We ran PBEsol on HSE06 geometries on a F-for-C substitution paired with a vanadium-for-Si substitution in 4H-silicon carbide (#186) (4H polytype, charge +2, spin 1, on the hexagonal site of C and the quasi-cubic site of Si, about C1 symmetry, nucleus: Si with 4 C at 1.85 to 1.91 Å, 3.1 Å from the atom with the most spin, mean of 2 alike) and found that its net spin on the atom (in its Voronoi cell) is 0.011 electrons.
We ran HSE06 on Al_Si–Ti_Hf in hafnon (hafnium silicate) (charge 0, spin 1/2, about Cs symmetry, nucleus: Hf with 8 O at 2.10 to 2.41 Å, 2.41 Å from the atom with the most spin) and found that its net spin on the atom (in its Voronoi cell) is -0.008 electrons and its net d spin on the atom (in its PAW sphere) is -0.007 electrons.